DFT results

the gas-phase dissociative ionization e⁻ + Ru(vtms)(CO)3 → Ru(CO)3⁺ + SiMe3(vinyl) + 2 e⁻ (vtms: vinyltrimethylsilane) was studied in B2GP-PLYP-D3(BJ)//ωB97X-D3(BJ) (remark: not checked against measurements), where its thermodynamic threshold energy at 0 K equals 9.64 eV. Within PBEsol (partly with r²SCAN force constants) + T-matrix, the arsenic interstitial (As_i) in Ge (charge -1) (remark: not checked against measurements; from a small supercell, whose images affect the defect strongly; the host's gap nearly or wholly closes in this functional) is found to have a first (lowest) phonon-scattering resonance frequency, from phase shifts, whether sharp or broad of 1.3 THz.